DFT results

formula & space group & method & magnetic anisotropy constant [MJ/m³] & magnetic anisotropy energy [meV per magnetic atom] \\
\hline
NbVCo$_2$ & No. 123 & r²SCAN+SOC & -0.051 & -0.0056 \\
CrMn$_2$NiN & No. 115 & r²SCAN+SOC & -0.26 & -0.031 \\
Mn$_2$PdZn$_9$ & No. 12 & r²SCAN+SOC & 0.11 & 0.060 \\
Hf$_3$Mn$_2$Co$_7$ & No. 166 & r²SCAN+SOC & 0.11 & 0.012 \\
ScWMoO6 & P-31c & r²SCAN+SOC & -0.31 & -0.20 \\
Hf$_4$Co$_3$Ni & No. 166 & r²SCAN+SOC & 0.91 & 0.18 \\
V$_2$SiO$_4$ & No. 227 & r²SCAN+SOC & 0.076 & 0.017 \\
Mn2WO5 & C2/c & r²SCAN+SOC & 0.068 & 0.020 \\